Calculated properties

Task: estimate the harmonic transition-state theory on r2SCAN+rVV10//rev-vdW-DF2 result for the surface step cyclo[CH(SiH2)CHCHCHCH]* → (Cp)* + SiH2* on the Si-terminated C54-TiSi2(111) surface (remark: the same calculation in rev-vdW-DF2 missed its lab check on barriers).
Answer: log10 of the forward rate constant in s⁻¹ (200 °C) 7.6, log10 of the forward rate constant in s⁻¹ (300 °C) 8.5 and log10 of the forward rate constant in s⁻¹ (400 °C) 9.0

Q: What does LAK ΔSCF on r2SCAN geometries give for an O atom (neighbours Ga at 1.87 Å (which has 4 O), Zn at 2.09 Å (3 O), In at 2.09 Å (6 O); 3.26 Å from the defect) at an O vacancy (charge 0; the missing O was bonded to 2 Ga and 1 Zn; nearest metals Ga at 2.3 Å, Zn at 2.7 Å, Ga at 3.1 Å, Ga at 3.2 Å and Zn at 3.5 Å) in glassy InGaZnO4 (remark: not checked against measurements; a learned potential made the glass; includes a lasting rearrangement of the glass)?
A: The core-level O 1s binding-energy shift (relative to its element's mean in the defect-free film) is -0.16 eV.

Task: estimate the HSE06 result for a nearest-neighbor S_Si–Sn_Si pair in diamond cubic Si (total magnetic moment 1 μB for q = +1 and 0 μB for q = 0) (remark: from an extrapolated curve; such barriers missed their lab check, and real ones can be far lower).
Answer: classical capture barrier from the configuration-coordinate curves (electron capture at charge +1) 0.73 eV

Task: estimate the r2SCAN + Boltzmann transport with a constant mean free path result for monoclinic LaPt2Ge2 (P21/c) (structure optimized with r2SCAN, axes chosen so that a > c > b) (remark: this method missed its lab check; the bands' parts of the mean Hall coefficient nearly cancel, so unequal scattering could change even its sign; so anisotropic that a polycrystal's value can lie far from the mean).
Answer: ordinary weak-field Hall coefficient at 295 K (negative if electron-like) (averaged over directions) 0.849 ×10⁻¹⁰ m³/C

Task: estimate the harmonic transition-state theory on optB88-vdW//rev-vdW-DF2 result for the reaction Mo((CH3)3CN)(N(CH3)2)2* → Mo(N(CH3)2)2* + (CH3)3CN* on Mo(110) (remark: the same calculation in rev-vdW-DF2 missed its lab check on barriers; the saddle has no imaginary mode on a rigid slab).
Answer: log10 of the forward rate constant in s⁻¹ (200 °C) 5.1, log10 of the forward rate constant in s⁻¹ (300 °C) 6.4, log10 of the forward rate constant in s⁻¹ (400 °C) 7.4 and log10 of the backward rate constant in s⁻¹ (300 °C, per site at unit coverages) -3.4

Q: What does LDA on r2SCAN+rVV10 geometries give for a T-phase (P42/nmc) ZrO2 (112) film with 8 layers of metal ions and vacuum on both sides (indexed with a = 3.6 Å, b = 3.6 Å, c = 5.2 Å, coverage of 2 H2O per 37 Å² on each surface) (remark: not checked against measurements)?
A: The energy of the crystal that it was cut from relative to the bulk monoclinic (P21/c) phase is 54.7 meV per cation.

Q: What does r2SCAN+rVV10 with PBEsol's Born charges and ε∞ give for RP Sr5Ti4O13 ((001) film at +1% biaxial strain, space group Cmc21, the ideal Ruddlesden-Popper cell's axes a ≤ b, single domain at 0 K and fixed strain) (remark: this method missed its lab check; functionals disagree on how polar it is; the cell is polar, so this may be a frozen ferroelectric's response; its symmetry isn't settled)?
A: The lowest principal static permittivity is 41.1, the middle principal static permittivity is 169 and the highest principal static permittivity is 298.

Q: What does r2SCAN on r2SCAN+rVV10 geometries give for intact adsorbed BCl3 on amorphous HfO2 with 6.7 OH per nm² (coverage 0.84 per nm²) (remark: one small patch, and a learned potential made the glass; a bond of the surface opens)?
A: The shift of the vacuum level by the adsorbate (relative to the adsorbate-free surface) is 0.67 eV.

Task: estimate the DD-PBE0 result for an interstitial H2 molecule in amorphous In-Zn oxide (In:Zn = 1:1) (remark: a learned potential made the glass; not checked against measurements).
Answer: standard deviation over sites beside voids of the lowest single-hop barrier (charge 0, from H2 to one H on metal and a hydroxyl) 0.17 eV and standard deviation over sites beside voids of the lowest single-hop barrier (charge 0, H2 moves to another place) 0.32 eV

Q: What does RPBE on rescaled r2SCAN geometries give for a free-standing 0.59 nm diameter [001] nanowire of IrSi (Pnma) (12 atoms per repeat, as Ir6Si6, 300 K, current along the wire) (remark: not checked against measurements; partly reconstructed from the ideal cut; its moments gain little, and may vanish with more k-points)?
A: The ballistic conductance is 2.35 G₀, the ballistic conductance per cross-sectional area is 0.658 ×10¹⁵ S/m², the ratio to the bulk's ballistic conductance per area is 2.03, the ratio to the bulk's conductivity (at the same constant relaxation time) is 3.12 and the share of the ballistic conductance in the majority spin channel is 57 %.

Task: estimate the r2SCAN + harmonic transition-state theory result for a Si dangling bond (backed by two Si and one Ge, a centre of the Pb family) near the interface of SiO2 on Si0.75Ge0.25(001) strained to Si (0.9 Å into the Si0.75Ge0.25 from interface 1, total charge 0, reaction: Si-H + HF → Si-F + H2) (remark: one path at one site in one model; only H's modes are counted; no tunnelling; not checked against measurements).
Answer: kinetic isotope effect on the forward rate, hydrogen over deuterium (at 125 °C) 3.4 and kinetic isotope effect on the forward rate, hydrogen over deuterium (at 400 °C) 2.3

Task: estimate the ωB97M-V/SMD//B3LYP-D4 with no outer waters result for [In(C6H5O7)(OH)(H2O)2]⁻(aq) (distorted octahedral, singlet, ligand bound by 1 alcohol OH and 2 carboxyl O, protonated at coordinated alcohol O; ligand, in any protonation state: citrate).
Answer: HOMO energy -9.740 eV, LUMO energy (may be a diffuse state) 0.308 eV, continuum solvation energy -443.2 kJ/mol and dipole moment (about the center of mass) 22.15 D

Task: estimate the transition-state theory on rev-vdW-DF2//r2SCAN+rVV10 result for the reaction O-H* + Ru(EtCp)(NC4H4) → O-Ru(EtCp)* + pyrrole (Ru(EtCp)(NC4H4) = (ethylcyclopentadienyl)(pyrrolyl)ruthenium) on methyl-terminated amorphous SiO2 with residual OH (2.8 Si-CH3 and 1.4 OH per nm²), a model of SiOCH (A = 1.45 nm², P = 10 Pa) (remark: this method missed its lab check on sticking probabilities; one patch of a glass that a learned potential made; the slab may have a lower form).
Answer: Arrhenius activation energy of the reaction from the adsorbed state (250 °C) 1.18 eV, log10 of the rate constant of the reaction from the adsorbed state in s⁻¹ (250 °C) 0.9, log10 of the reverse rate constant in s⁻¹ (250 °C) 8.9 and log10 of the reaction probability per collision (250 °C) -10.5

Q: What does HSE06 on r2SCAN geometries give for an O atom (bonded to 4 In; 3.57 Å from the defect) at an O vacancy holding one H (charge -1; as H on metal; the missing O was bonded to 3 In and 1 Ga; nearest metals Ga at 1.4 Å, In at 2.0 Å, In at 2.5 Å, In at 3.6 Å and Ga at 3.9 Å) in amorphous In-Ga-Zn oxide (In:Ga:Zn = 3:1:1) (remark: such values missed their lab check; a learned potential made the glass; metals trap two of the electrons, and in HSE06 such forms are almost never as stable as charge +1)?
A: The quadrupole coupling C_Q of ¹⁷O is -2.16 MHz.

Q: What does PW6B95-D3(BJ)//ωB97X-D3(BJ) give for the gas-phase reaction HfI4 + B(OH)(OSiH3)2 → Hf(OB(OSiH3)2)I3 + HI (second reactant: a molecular model of boron's hydroxyl; surface modeled: silica) (remark: not checked against measurements; another of the model's groups binds in the highest saddle, which may lie too low)?
A: The activation enthalpy at 298 K (from separated reactants, singlet path) is 2.9 kJ/mol.

Q: What does transition-state theory on r2SCAN+rVV10 give for RuO4 adsorbed on a full inhibitor layer of hexanethiol (bound by HexSH → C6H13S* + ½ H2; 5.7 per nm²), less one molecule per cell, on bare Ru(0001) (1.57 nm² cell, gas at 10 Pa) (remark: not checked against measurements; with estimated vibrations)?
A: The log10 of the equilibrium fractional coverage by the intact molecule, ignoring reactions (250 °C) is 0.0.

Task: estimate the r2SCAN+rVV10 result for the reaction Ru(tmm)(CO)3 → Ru(tmm)(CO)2* + CO (Ru(tmm)(CO)3 = tricarbonyl(trimethylenemethane)ruthenium) on a-Si3N4 with 4.3 NH2/nm² and 4.3 NH/nm² (simulation cell cross-section 1.16 nm²) (remark: one patch of a glass that a learned potential made; the slab has a lower form).
Answer: Bader charge of the reacting N atom at the transition state -1.52 e, Bader charge of the reacting Ru atom at the transition state 0.88 e and Bader charge of the reacting C atom at the transition state 1.07 e

Task: estimate the DLPNO-CCSD(T)/CBS//B3LYP-D4 plus ωB97M-V/SMD solvation result for the aqueous-phase reaction of HF2⁻ with Si(OH)3-SiH3 (Si cluster model) that breaks the Si-Si bond (1 further explicit water, etchant at 1 mol/L, associative path) (remark: this method missed its lab check; with so few waters the separated reactants lie too high, so the etchant seems too reactive).
Answer: Gibbs energy of the reactant complex relative to the separated reactants (25 °C) 8.9 kJ/mol, Gibbs energy of the first transition state relative to the separated reactants (Si-F forms, 25 °C) 47.5 kJ/mol, Gibbs energy of the intermediate relative to the separated reactants (adduct, 25 °C) 24.1 kJ/mol, Gibbs energy of the second transition state relative to the separated reactants (Si-Si breaks and 3 H transfers, 25 °C) 51.4 kJ/mol and Gibbs energy of the product complex relative to the separated reactants (25 °C) -105.6 kJ/mol

Q: What does HSE06 give for the La_Mg defect in tetragonal MgF2 (Δμ_i = 0 for all elements, relative to the elemental phases) (remark: a hybrid suits this metal reservoir poorly; not checked against measurements)?
A: The formation energy with Fermi level in mid gap is -0.96 eV, the most stable charge with Fermi level in mid gap is 1 e and the formation energy with Fermi level at valence band top (charge +1) is -5.69 eV.

Task: estimate the RPBE result for Mn migration along the Σ5 (210)[001] symmetric tilt grain boundary in fcc Cu (remark: the same calculation in r2SCAN missed its lab check).
Answer: segregation energy from its most stable site in bulk Cu (negative if bound) -0.18 eV

Task: estimate the ωB97X-D3(BJ) result for the gas-phase reaction NH3 + Si(OH)3(Si(OH)3) → SiH(OH)3 + Si(OH)3(NH2) (second reactant: a molecular model of an oxygen vacancy, which is an Si-Si bond; surface modeled: silica) (remark: another of the model's groups binds in the highest saddle, which may lie too low).
Answer: transition-state entropy at 298 K and 1 bar (relative to the separated reactants, singlet path, step 1 of 2) -168.2 J/(mol K) and zero-point contribution to the transition-state enthalpy (relative to the separated reactants, singlet path, step 1 of 2) 15.4 kJ/mol

Task: estimate the rev-vdW-DF2 on r2SCAN+rVV10 geometries result for lone Zr atom on substrate-free pristine single-layer graphene (remark: not checked against measurements; assumes that the spin changes freely).
Answer: barrier to pass through the sheet from where it lands 6.77 eV

Task: estimate the r2SCAN+rVV10 result for a surface Si atom (bonded to 3 Co and 2 Si, and to O of the adsorbate; level with the adsorbate-free surface's top heavy atom) beside intact adsorbed acetylacetone (enol) on bare CoSi2(111), ending in a Si-Co-Si trilayer (coverage 0.91 per nm²).
Answer: shortest bond length Si-Co 2.27 Å, longest bond length Si-Co 2.29 Å, shortest bond length Si-Si 2.54 Å, longest bond length Si-Si 2.58 Å and bond length Si-O (to the adsorbate) 1.70 Å

Task: estimate the PBE0-D3(BJ)//ωB97X-D3(BJ) result for the appearance of O⁺ from gaseous ReO3Br under electron impact (co-products: ReO2Br + 2 e⁻) (remark: not checked against measurements).
Answer: thermochemical threshold energy at 0 K 19.79 eV